Calculated properties

compound & space group & system & observed & functional & remark & largest spin moment on one atom [μB] \\
\hline
Gd2Ru12As7 & P-3 & - & - & PBE+U & - & 6.900 \\
VSrSiO5 & No. 15 & - & - & PBE+U & - & 1.030 \\
VSe2 & - & two-dimensional crystal & - & HSEsol & - & 1.364 \\
TiCo & No. 221 & at the lattice parameters of CoAl & - & DFT (PBEsol) & doubtful & 0.284 \\
alpha′-V2NaO5 & - & - & - & DFT (PBE) & - & 0.606 \\
VMnP2O8 & No. 11 & - & - & r2SCAN meta-GGA & - & 4.490 \\
Ag8Eu3B6 & No. 69 & - & - & PBE+U & - & 6.780 \\
ilmenite-type MnNiO3 & R-3 & - & ordered moment = 2.2 μB (for Mn, neutron diffraction) & DFT (PBEsol) & - & 2.527 \\